## Ba4CaF10 in I4/m
r²SCAN+SOC results
remark: doubtful
direction-averaged hole mass mh (harmonic mean): 4.230 m_0

## Ti3WSi8 in C222, #21, Si-site Ge (next to 9 Si, 4 Ti and 1 W), 1 of 16 replaced
SOGGA results
DOS within ~0.4 eV of EF: 0.345 states/eV per atom

## RbCd4P2As in R-3m, #166, P-site Se, 12.5% Se-doped
HSE06 hybrid DFT results
theoretical maximum gap around the Fermi energy: 0.375 eV
theoretical E_LUMO − E_HOMO: 0.000 eV

## Pb3Sn2S2Te3 in Cm, #8, (010) surface, film thickness 8.7 Å
DFT-LDA results
ionization potential (IP): 4.83 eV

## U2Fe2Sn in P4/mbm
DFT-LDA results
theoretical bandgap: 0.00 eV

## Mg2Ga in P-62m, #189, (10-10) surface, film thickness 13.4 Å
r²SCAN+SOC results
DOS within ~0.2 eV of EF: 0.273 states/eV per atom

## RhCo5Al6 in P4/mmm, #123, Al-site In (site 1 of 3), 1 of 24 replaced
r2SCAN meta-GGA results
DOS within ~0.4 eV of EF: 0.456 states/eV per atom

## CaNi4Sn6 in I-42m
SOGGA results
DOS within ~0.4 eV of EF: 0.538 states/eV per atom

## Ge2C in I41/amd, (110) surface, 7.4 Å film
HISS results
remark: doubtful: it includes the strain energy of another functional's geometry
surface energy: 1.86 J/m^2

## MgYPd5P2 in P4/mmm, neutral Mg vacancy, 36-atom cell, from the pure elements
r²SCAN+rVV10 results
formation energy E_f: 2.99 eV

## TiCr2, (10-10) film, about 8 Å thick, with Fe for the outermost Cr
DFT-LDA results
remark: doubtful
electron work function: 3.97 eV

## Ru4SeCl9Br2 in Pmm2, #25, dopants on mutually distant sites
mBEEF results
DOS within ~0.4 eV of EF: 0.607 states/eV per atom

## Mg2AgInSe4 in I-42m, #121
PBEsol+D3 results
theoretical bandgap: 1.10 eV

## La6ZrO12 in R-3, neutral O vacancy (next to 1 Zr), 38-atom cell
r2SCAN meta-GGA results
DOS within ~0.4 eV of EF: 0.880 states/eV per atom

## PtSbAs in P21/c, #14, (001) surface, film thickness 9.4 Å
DFT-LDA results
electron work function: 4.96 eV

## CaZrO3 (calcium zirconium trioxide) in R-3, #148, (10-11) surface, film thickness 9.2 Å
r2SCAN meta-GGA results
CBM depth below vacuum: 1.12 eV

## TaSi7C8 in Cm, neutral Ta-on-Si antisite (site 7 of 7), 32-atom cell
DFT (PBEsol) results
DOS within ~0.4 eV of EF: 0.248 states/eV per atom

## Ti2WMoC4 in R3m, #160, (11-20) surface, film thickness 6.1 Å
r2SCAN meta-GGA results
mean NN distance: 2.013 Å
film thickness t from the outermost nuclear positions: 4.846 Å
closest atom–atom distance: 1.934 Å

## La2Cu2AsP in C2/m, #12
PET-OMat-S (machine-learned potential) results
K0: 90 GPa

## Pt2Ag3, (110)-cut slab, ~9 Å slab cut parallel to {210} of the cubic parent structure, with Au occupying the outermost Ag sites
DFT (PBEsol) results
electron work function: 5.12 eV

## Ag2CdO4 in C2/c, #15, Cd-site Hg, 1 of 4 replaced
HSE06 hybrid DFT results
theoretical maximum gap around the Fermi energy: 2.100 eV
theoretical E_LUMO − E_HOMO: 2.100 eV

## Sr3Pd4Sb4 in Immm, #71, neutral Pd-site vacancy (3-fold site), cell size N_atoms = 33
TM results
DOS within ~0.4 eV of EF: 0.487 states/eV per atom

## AlB2P3 in P63mc, #186, B-site Ga (site 2 of 2), 1 of 16 replaced
HSE06 hybrid DFT results
substitutional energy: 0.37 eV

## MnFeBr4 in R-3m, #166, Br-site Cl (next to 3 Mn), 1 of 16 replaced
r2SCAN meta-GGA results
spin polarization around the Fermi energy: -99.95 %
total spin moment ms of the cell: 36 Bohr magnetons
largest on-site spin moment: 4.596 Bohr magnetons